The etch step (*CH2)2(*O)SiF + HF(g) → (*CH2)2SiF2 + *OH (HF breaking the Si-O back bond; CH2 in place of two of the site's O neighbours) on α-cristobalite SiO2(101) with 4.9 single silanols per nm² (1.63 nm² cell) was studied in r²SCAN+rVV10, where its zero-point energy term ΔZPE in the reaction barrier from the adsorbed state equals -0.03 eV, its zero-point energy correction to the TS energy with respect to the isolated reactants equals 0.04 eV, its ΔZPE_ads (before reaction) equals 0.08 eV and its ΔE_ZPE for forming the product from the separated reactants equals 0.10 eV.

Within r²SCAN-D4//ωB97X-D3(BJ), gaseous RhOCl2 (name: dichlorooxorhodium) (remark: not checked against measurements; a ground state's spin is unsure) is found to have an adiabatic ionisation potential (AIP) of 10.02 eV.

MoO/Mo(111) was studied in RPBE//rev-vdW-DF2 (remark: the same calculation in rev-vdW-DF2 missed its lab check), where its E_form (ref. Mo(s), H₂O(g), H₂(g)) equals -1.12 eV.

Within r²SCAN on HSE06 geometries, C on O's site next to interstitial H in monoclinic ZrO2 [P21/c] (charge 0, spin 1/2, on the O site with 3 Zr at a mean 2.09 Å, about C1 symmetry) (remark: this charge is never the stable one) is found to have a total net spin on carbon atoms of 0.68 electrons, a total net spin on hydrogen atoms of 0.06 electrons, a total net spin on oxygen atoms of 0.18 electrons and a total net spin on zirconium atoms of 0.07 electrons.

Within BEEF-vdW on rev-vdW-DF2 geometries, an ordered monolayer of the thiol C6H6S (R-SH → RS* + H*, R = phenyl, H* on a surface anion) on TiO₂(101) (anatase, clean surface) (remark: this kind of calculation missed its lab check; at one density or more, protons moved, so the layer isn't quite the equation's product) is found to have an energetically most favorable coverage on a per-molecule basis (out of 2.58, 3.45 and 5.17) of 2.58 molecules/nm².

Within hybrid DFT (HSE06), nitrogen substituting for oxygen in amorphous InGaZnO₄ generated with a cooling rate of 3 K/ps (first shell of the O site before the defect is introduced: Zn at 1.99 Å, In at 2.03 and 2.05 Å) (remark: a learned potential made the glass; not checked against measurements, and a related check on crystals missed; the RPA puts such levels lower in energy; one site in one model) is found to have a (+1/−1) thermodynamic transition level below the conduction band edge of 0.98 eV.

Within scalar-relativistic Hartree-Fock, a neutral Na atom interacting with a neutral W atom in vacuum (lowest electronic state found, relative to the separated-atom limit) (remark: not checked against measurements; lacks spin-orbit coupling, which matters here) is found to have a two-body interaction energy at 2.6 Å separation of 0.343 eV.

a single interstitial Mo atom in a-HfSiO₄ (charge state +3, averaged over the lowest-energy site in each cell) was studied in DFT (r2SCAN) (remark: a learned potential made the glass), where its electrons lost by Mo according to Bader charge analysis equals 1.92 e and its net spin magnetization equals 3 μ_B.

An yttrium substitutional on carbon (Y_C) in zinc-blende CSi was studied in DFT (r2SCAN) (remark: the spin is unsure), where its m_loc(Y), q = 0, PAW-sphere projection equals 0.28 μ_B.

Within scalar-relativistic PBE0, a neutral Be atom interacting with a neutral Cl atom in vacuum (lowest electronic state found, relative to the separated-atom limit) (remark: not checked against measurements) is found to have a two-body interaction energy at 0.7 Å separation of 84.00 eV, a two-body interaction energy at 0.8 Å separation of 56.09 eV, a two-body interaction energy at 0.9 Å separation of 36.30 eV, a two-body interaction energy at 1 Å separation of 21.97 eV, a two-body interaction energy at 1.1 Å separation of 12.06 eV and a two-body interaction energy at 1.2 Å separation of 5.484 eV.

CHF₃ on unpassivated, bare W(110) (associative (non-dissociative) adsorption at 0.88 nm⁻²) was studied in vdW-DF2 (remark: the same calculation in r2SCAN+rVV10 missed its lab check), where its adsorption energy, negative when adsorption is favourable equals -0.17 eV.

partially F-substituted Si(100)-(2×1) with one OH and one H per dimer and all OH on the same side of the row, 1.7 OH nm⁻² exchanged for F (cell area 1.18 nm²) was studied in HSE06//r²SCAN+rVV10 (remark: r2SCAN+rVV10 missed its lab check on level shifts), where its E_vac(modified) − E_vac(unmodified), each relative to the potential deep in the slab equals 0.49 eV.

An O atom (bonded to 3 Ga; 2.83 Å from the defect) (the lower in coupling of 2 such) at an O vacancy holding one H (charge +1; as H on metal; the missing O was bonded to 3 Ga; nearest metals Ga at 1.8 Å, Ga at 2.0 Å, Ga at 2.9 Å, Ga at 3.0 Å and Ga at 3.4 Å) in Ga₂O₃ (amorphous) was studied in LAK on r²SCAN geometries (remark: such values missed their lab check; a learned potential made the glass), where its oxygen-17 quadrupolar coupling C_Q equals 4.76 MHz.

Within HSE06 + Boltzmann transport with a constant mean free path, AsHgK [P6₃/mmc] (at the r2SCAN equilibrium geometry) (remark: the same calculation in r2SCAN missed its lab check; without dispersion, so weakly bound layers or chains may lie too far apart; its Fermi surface is small, so slight doping could change this greatly; it has a gap, or nearly one, in some functional, so may be no metal; the mean Hall coefficient's sign depends on the scattering that is assumed; may not be converged; so anisotropic that a polycrystal's value can lie far from the mean) is found to have an ordinary low-field Hall coefficient R_H for B ∥ a at 295 K (negative for electrons) of 797 ×10⁻¹⁰ m³/C, a normal Hall coefficient at 295 K in a weak magnetic field parallel to c (negative for n-type conduction) of -933 ×10⁻¹⁰ m³/C and an orientation-averaged normal Hall coefficient at 295 K (low field, negative for n-type conduction) of 220 ×10⁻¹⁰ m³/C.

the aqueous cleavage of the Hf-O bond of Hf(OH)3-OY(OH)2(H2O) (a cluster model of doped or mixed HfO2) by HCl (3 further explicit waters, etchant at 1 mol/L, its parts already together, a path on which the metal first binds the new group) was studied in ωB97M-V/SMD//B3LYP-D4 (remark: this method missed its lab check; the metal has fewer neighbors than in many solids, so may react far more easily than its film; the metal may hold too few waters; ωB97M-V's barriers on metals are below measured ones; forms with a further bridge, which can be much lower, were left out), where its effective activation Gibbs energy at 25 °C (maximum rise above the lowest preceding minimum, reactants included) equals 79.7 kJ/mol and its log10 of the Eyring rate constant per bond (s⁻¹) at 25 °C and 1 M preassociated etchant equals -1.2.

gaseous HfMe(OMe)3 was studied in PBE0-D3(BJ), where its dipole moment of the molecule, μ equals 1.86 D, its highest occupied molecular orbital (HOMO) energy equals -7.14 eV, its calculated HOMO-LUMO separation equals 6.81 eV, its zero-point vibrational correction equals 416.0 kJ/mol, its molar entropy under standard conditions of pressure, 298 K equals 512 J/(mol K) and its harmonic wavenumber of the most intense infrared absorption equals 1224 cm^-1.

SiGe (space group F-43m) doped with 7.3×10²⁰ cm⁻³ Pb occupying 3.12% of the Si sublattice (ordered-alloy model without spin-orbit coupling, periodic arrangement of neutral dopant atoms, undoped bulk r2SCAN cell dimensions) was studied in DFT (r2SCAN) (remark: not checked against measurements), where its free-carrier-to-dopant ratio n_free/N_dop (carriers in host bands) equals 0.00.

Within r²SCAN+rVV10 with HSE06 band edges + a hydrogenic model with r²SCAN's band mass, interstitial Zn in zinc-blende InAs [F-43m] (remark: a lower state may be missing; spin-orbit coupling matters here, and is left out; this method missed its lab check) is found to have a (+2/+1) thermodynamic transition level above the valence band edge of 0.41 eV, a (+2/+1) thermodynamic transition level below the conduction band edge of 0.01 eV, a (+1/0) thermodynamic transition level above the valence band edge of 0.42 eV and a (+1/0) thermodynamic transition level below the conduction band edge of 0.00 eV.

Within RPBE on rescaled rev-vdW-DF2 geometries, C adsorbed on Pd(111) (lowest-energy site at a coverage of 1.7 C/nm²) (remark: the same calculation in rev-vdW-DF2 missed its lab check on pure metals) is found to have an adsorption energy E_ads of C referenced to CH₄(g) − 2 H₂(g) (negative when exothermic) of 2.11 eV.

dissociative electron attachment to gas-phase MoF₅(OH) yielding MoF₄(OH)⁻ + F was studied in ωB97M-V//ωB97X-D3(BJ) (remark: not checked against measurements), where its thermodynamic threshold energy at 0 K equals 0.33 eV.

Within LAK on r²SCAN geometries, an O atom (neighbours Ga at 1.85 Å (which has 3 O), Ga at 1.86 Å (4 O), Zn at 1.99 Å (4 O); 2.88 Å from the defect) at an O vacancy (charge +1; the missing O was bonded to 1 In, 2 Ga and 1 Zn; nearest metals Ga at 1.8 Å, In at 2.4 Å, Ga at 2.4 Å, Zn at 2.4 Å and Ga at 3.5 Å) in amorphous In-Ga-Zn oxide (In:Ga:Zn = 1:2:1) (remark: not checked against measurements; a learned potential made the glass; this form is never the stable one in HSE06) is found to have an A_iso(¹⁷O) of -50.7 MHz, a smallest-magnitude ¹⁷O A-tensor principal component of -37.7 MHz, a principal ¹⁷O hyperfine coupling constant of intermediate magnitude of -38.0 MHz and a ¹⁷O hyperfine coupling A_zz (largest-magnitude principal value) of -76.3 MHz.

the aqueous conversion of [In(C2H3N3)(OH)(H2O)4]²⁺ (octahedral, singlet, ligand bound by 1 ring N, protonated at ring N) to [In(C2H3N3)(OH)(H2O)5]²⁺ (pentagonal bipyramidal, singlet, ligand bound by 1 ring N, protonated at ring N) (balanced by liquid water; ligand, in any protonation state: 1,2,4-triazole) was studied in ωB97M-V/SMD//B3LYP-D4 with 12 explicit outer waters and a learned potential's vibrations (remark: not checked against measurements; unsure by about 10 kJ/mol), where its standard ΔG at 25 °C equals 3.0 kJ/mol.

Within RPBE on r²SCAN+rVV10 geometries, a wurtzite AlN(0001) film sandwiched between two Al(111) electrodes under short-circuit boundary conditions (idealized single-domain stack with sharp interfaces, film of 10 cation planes, its in-plane lattice imposed on cubic close-packed Al) (remark: not checked against measurements; an electrode reconstructed) is found to have an out-of-plane internal field E_int in the film (positive if parallel to the polarization) of 0.3 MV/cm.

The reaction Mo(PhEt)2 → Mo(PhEt)* + PhEt* (Mo(PhEt)2 = bis(ethylbenzene)molybdenum) at a full inhibitor layer of bis(dimethylamino)dimethylsilane (bound by SiMe2(NMe2)2 → SiC4H12N* + C2H6N*; 1.1 per nm²), less one molecule per cell, on bare TiN(100) (1.78 nm² cell) was studied in optB88-vdW//r²SCAN+rVV10 (remark: not checked against measurements; a structure isn't fully relaxed), where its final-state energy with products adsorbed, relative to reactants at infinite separation equals -2.39 eV.

Within r²SCAN+rVV10, a full inhibitor layer of pyridine (bound by pyridine → pyridine*) on bare Ru(0001) surface (in-plane cell area 1.57 nm², areal density of 2.5 molecules/nm²) is found to have a largest pinhole diameter after desorption of the least strongly bound molecule of 6.3 Å, a covered area fraction (van der Waals spheres) of 0.83, a maximum gap diameter, d_max of 2.0 Å and a mean height of the topmost atoms of the molecules above the surface of 2.7 Å.

Within DFT (r2SCAN), Ta [Im-3m] (under uniaxial tension along [210], all other stress components relaxed) (remark: this method missed its lab check) is found to have an ideal tensile strength (first maximum of the true stress) of 17.4 GPa and an ideal strength to Young's modulus ratio of 0.107.

Within ωB97X-D3(BJ), gaseous PH(tBu) (name: (tert-butyl)hydridophosphorus) is found to have a P(center)–H(ligand) distance of 1.426 Å, a P(center)–C(ligand) distance of 1.863 Å and a C–P–H angle of 96 deg.

Within optB88-vdW//r²SCAN+rVV10, a full inhibitor layer of acetylacetone (enol) (bound by Hacac → C5H7O2* + ½ H2) on bare Cu(111) (1.48 nm² cell, 2.7 molecules per nm²) (remark: r2SCAN+rVV10 missed its lab check on layers' densities and losses) is found to have an average reaction energy per molecule of -0.50 eV and a reaction energy for re-adsorption of the most weakly bound molecule of -0.50 eV.

Within r²SCAN+rVV10, wz-AlN:In,Gd with 12.5% In and 12.5% Gd as percentages of all cation sites (zero external stress, random alloy modelled by one Al₃₆In₆Gd₆N₄₈ SQS, no domain walls) is found to have a clamped-ion term e33^(0) of -0.57 C m⁻², an internal-strain part of the piezoelectric stress constant e33 of 2.15 C m⁻² and a clamped-ion elastic stiffness constant c33 of 402 GPa.

an O vacancy in a stack of amorphous Al2O3 between Ru(0001) electrodes (3.5 Å from the electrode's outer plane at interface 1, in the amorphous Al2O3, at a site bonded to 3 Al, 10.5×10¹³ per cm²) was studied in hybrid DFT (HSE06) (remark: one site in one model; includes a wider rearrangement of the stack; run without spin; only its sign was checked against measurements), where its electron barrier shift (positive for an increase in effective work function) equals -0.17 eV.

Within r²SCAN+rVV10//rev-vdW-DF2, the dissociation of SiH₂N(C(CH₃)(NCH(CH₃)₂))(CH(CH₃)₂)* into SiHN(C(CH₃)(NCH(CH₃)₂))(CH(CH₃)₂)* and H* on the Si-terminated NiSi₂(111) surface (remark: not checked against measurements) is found to have a surface reaction energy ΔE, each adsorbate in its own cell of -0.01 eV.

Within r²SCAN+rVV10//rev-vdW-DF2, atomic Br adsorbed on Si-terminated hexagonal MoSi2(10-11) (remark: the same calculation in rev-vdW-DF2 missed its lab check; the surface itself rearranges) is found to have a surface binding energy of the adsorbate, E_b (negative if bound) of -3.28 eV and a formation energy relative to HBr(g) and H₂(g) of -1.59 eV.